One CO2 molecule in BSG dielectric containing four boron atoms per 15 silicon atoms (represented by Si30B8O72) (at one cell's bottleneck, in a ring of 8 Si, 2 B and 10 O atoms, centred 1.78 Å from the nearest atom of the undisturbed glass, closest contact C to O 2.39 Å) was studied in rev-vdW-DF2 on r2SCAN+rVV10 geometries (remark: not checked against measurements; the glass is a bond-switching model), where its activation energy for permeation, from the gas phase to the top of the easiest path through the glass equals 1.21 eV.
One Xe atom in amorphous GeSe2 was studied in r2SCAN+rVV10 (remark: not checked against measurements; a learned potential made the glass; in some cells what the saddle joins is unconfirmed, or counted from a lower form of the glass, or the top is approximate, as no saddle converged), where its gas permeation barrier, taken as the maximum insertion energy along the easiest path through the glass with respect to the free gas (median of 5 supercells) equals 1.24 eV, its median ZPE-corrected permeation barrier over 5 cells, from the free gas to the highest point of the easiest path through the amorphous network equals 1.25 eV, its migration barrier from the lowest-energy site to the highest saddle point on the most favorable path through the glass, median across 5 simulation cells equals 1.33 eV and its ZPVE-corrected diffusion energy barrier (top of the easiest percolation path through the glass, lowest-energy site taken as zero, median over 5 cells) equals 1.33 eV.
Within r2SCAN+rVV10, one triplet O2 molecule in glassy Y2Si2O7 (at one cell's bottleneck, in a ring of 2 Y, 3 Si and 5 O atoms, centred 1.61 Å from the nearest atom of the undisturbed glass, closest contact O to O 2.32 Å) (remark: not checked against measurements; a learned potential made the glass; bonds of the glass change; the search can miss sites where the gas takes an electron or reacts; a lower path may be missing) is found to have an activation energy for permeation, from the gas phase to the top of the easiest path through the glass of 3.07 eV, a migration energy E_m (deepest site to the peak of the lowest-barrier path across the glass) of 3.07 eV and a ZPE correction to the activation energy of permeation of 0.06 eV.
One Kr atom in amorphous Sc2O3 was studied in r2SCAN on r2SCAN+rVV10 geometries (remark: not checked against measurements; a learned potential made the glass; in some cells a lower path may be missing, or counted from a lower form of the glass, or one of the path's saddles is unconfirmed, so the barrier may be too low), where its gas permeation barrier, taken as the maximum insertion energy along the easiest path through the glass with respect to the free gas (median of 5 supercells) equals 6.25 eV and its migration barrier from the lowest-energy site to the highest saddle point on the most favorable path through the glass, median across 5 simulation cells equals 3.04 eV.